Computed values

With r2SCAN ΔSCF, we obtain for the tellurium-chlorine pair (Te$_{\mathrm{Si}}$–Cl$_{\mathrm{i}}$) in diamond cubic silicon (Fd$\bar{3}$m, No. 227) (charge +1, atom: Te with 6 Si at 2.54 to 3.04 Å and 1 Cl at 2.73 Å, part of the defect) (remark: such values missed their lab check, which had only other elements; one k-point can split like atoms by about 0.3 eV) a Te 3d core-level binding energy shift relative to substitutional Te on the Si site in charge state +2 of -1.35 eV, an initial-state component of the Te 3d XPS chemical shift, referenced to tellurium substituting for silicon in the +2 charge state of -1.24 eV and a final-state contribution to the Te 3d core-level shift relative to Te on the Si site in charge state +2 of -0.11 eV.